reaction CH3C(CH3)CHC(CH3)CH3* → Hdmpd* + H* on Ru(10-15), Hdmpd: 2,4-dimethyl-1,3-pentadiene
functional: harmonic transition-state theory on RPBE//rev-vdW-DF2
log₁₀ of the forward rate constant k$_{f}$ (s⁻¹) at 200 °C: 9.9
log₁₀ of the forward rate constant k$_{f}$ (s⁻¹) at 300 °C: 10.4
log₁₀ of the forward rate constant k$_{f}$ (s⁻¹) at 400 °C: 10.7
300 °C reverse rate constant per site at unit coverages, log10(k/s⁻¹): 5.0

bare W(110) surface, reaction [CH2O]* + Mo(cht)(CO)3 → [CH2O]Mo(cht)(CO)2* + CO (Mo(cht)(CO)3 = tricarbonyl(cycloheptatriene)molybdenum) at a full inhibitor layer of trimethoxy(propyl)silane (bound by Si(nPr)(OMe)3 → SiC5H13O2* + CH2O* + ½ H2; 2.0 per nm²), 1.48 nm² periodic slab model
functional: rev-vdW-DF2//r2SCAN+rVV10
remark: not checked against measurements
ΔE$_{r}$ for forming the adsorbed products from the non-interacting reactants: 1.30 eV